formula & symmetry & system & theory & result \\
\hline
Co3Si & P63/mmc & -2.4% uniaxial strain along [0001] & rVV10 & mean atomic volume 10.5 Å3/atom \\
RuCo2Ag & P3m1 & - & GGA-PBEsol & longitudinal wave speed cL in a polycrystal 5.474 km s⁻¹; polycrystalline transverse sound velocity 2.774 km s⁻¹; Debye temperature derived from elastic moduli 395.5 K \\